Calculated properties

- Na2CuMgBr5 (space group Cmc21): r2SCAN+rVV10 electron density-of-states effective mass 0.30 m_0, N_C (300 K) 4e+18 cm^-3, energy offset of the second conduction band from the first 1.21 eV, effective hole mass 3.5 m_0, valence band DOS mass 4.7 m_0, effective density of states in the valence band at 300 K 2.5e+20 cm^-3
- CaRhF5 (space group C2/c): r2SCAN meta-GGA hole mass parallel to the c-axis 2.5 m_0, hole effective mass along a* 21 m_0, m*_h,b 29 m_0
- Ba2ZnSn3 (space group Pmm2): r2SCAN meta-GGA formation energy from the elements -0.63 eV per atom
- C9H8BrNO2 (space group P-1): r2SCAN+rVV10 formation energy from the elements -0.05 eV per atom